## CoNiSi4 (P4/mmm), (101) surface, 9.2 Å film
WC results
remark: doubtful: it includes the strain energy of another functional's geometry
surface energy per unit area: 1.5 J m⁻²

## hexagonal hafnium mononitride (11-20) surface (P6_3mc), d_slab = 6.9 Å
DFT (PBEsol) results
work function Φ: 3.8 eV
experiment: HfN (Fm-3m): work function 3.7 eV

## trigonal Nb2N3 (10-10) surface (P-3m1), d_slab = 7.8 Å
DFT (PBEsol) results
mean nearest-neighbour (NN) spacing: 1.794 Å
height difference between the highest and lowest nuclei in the film: 6.485 Å
separation of the closest pair of atoms: 1.327 Å

## Al3NPAs (P3m1), (11-20) surface, 3.7 Å film
DFT (PBEsol) results
surface energy per unit area: 0.4 J m⁻²

## BiSbSe2Te (R-3m)
PBE+D3(BJ) results
electron band mass: 0.11 m0

## t-zirconium oxide, Hf atom occupying a Zr lattice site, 1 in every 8 substituted
r2SCAN meta-GGA results
remark: doubtful
mean dopant-site bond length (CN = 4): 2.051 Å

## hexagonal RbSn3 (0001) surface (P6_3/mmc), d_slab = 10.7 Å
vdW-DF-cx results
ionization potential (IP): 3.4 eV

## monoclinic GaAlAsN (Cm)
HSE06@PBE results
calculated energy gap: 2.0 eV

## cubic titanium orthosilicate (F-43m), F atom occupying an O lattice site, dopant: F, 25%
DFT (PBEsol) results
remark: doubtful
maximum site-projected spin moment: 0.869 Bohr magnetons

## rhombohedral yttrium(III) oxide (R-3c)
PBE0@PBE results
calculated energy gap: 6.9 eV
experiment: Y2O3 (Ia-3): band gap 5.6 eV (approximate)

## Au4Al (R-3m), Ge substituting for Al, 1 in 7
DFT (PBEsol) results
lattice parameter a: 2.985 Å
lattice parameter c: 32.68 Å
mean dopant-site bond length (CN = 12): 2.841 Å
lattice volume change on a per-atom basis: 0.424 %

## SnSiO4 (Cmmm), neutral O vacancy (4-fold site), 24-atom cell
DFT (PBE) results
average nearest-neighbor outward relaxation at the defect site: -0.222 Å
largest displacement magnitude among host-lattice atoms: 0.838 Å

## hexagonal tripotassium phosphide (P6_3/mmc)
DFT (PBEsol) results
remark: doubtful: it includes the strain energy of another functional's geometry
enthalpy of formation: -0.2 eV atom⁻¹

## hexagonal rhenium diboride, Se atom occupying a B lattice site, 1 in every 16 substituted
DFT (PBE) results
substitution energy E_sub: 5.2 eV

## monoclinic In3P2As (Cm)
DFT (PBE) results
volume per atom: 28 Å³ per atom

## CaF2-type nickel disilicide, neutral Si-on-Ni antisite, 24-atom simulation cell, Ni-rich chemical potentials
MACE-MPA-0 (machine-learned potential) results
E_f: 3.5 eV

## InBNP (R3m), (11-20) surface, 8.5 Å film
DFT (PBEsol) results
ionization potential (IP): 4.7 eV

## palladium
LAK results
remark: doubtful
DOS within ~0.4 eV of EF: 1.627 states/eV per atom

## trigonal TaNbC (P3m1)
PET-OMat-S (machine-learned potential) results
volume per atom: 14 Å³ per atom

## rhombohedral perovskite potassium niobium oxide, Ir atom occupying a Nb lattice site, 1 in every 9 substituted
DFT-LDA results
total spin magnetic moment of the cell: 2 Bohr magnetons
maximum site-projected spin moment: 0.940 Bohr magnetons

## tetragonal Ti2CN (1 1 0) surface (P4/mmm), d_slab = 8.5 Å
DFT (PBE) results
remark: doubtful: it includes the strain energy of another functional's geometry
surface energy per unit area: 1.3 J m⁻²

## trigonal MnFeTe2 (10-10) surface (P-3m1), d_slab = 14.1 Å
AM05 results
remark: doubtful: it includes the strain energy of another functional's geometry
surface energy per unit area: 0.7 J m⁻²

## IrCu (R-3m)
DFT (PBEsol) results
DOS within ~0.4 eV of EF: 0.986 states/eV per atom

## rhombohedral Mn3Fe3Si2 (R3m), Sb atom occupying a Si lattice site (next to 6 Fe and 2 Mn), 1 in every 8 substituted
DFT (PBE) results
remark: doubtful
lattice parameter a: 3.997 Å
lattice parameter c: 19.64 Å
mean dopant-site bond length (CN = 8): 2.538 Å
lattice volume change on a per-atom basis: 2.940 %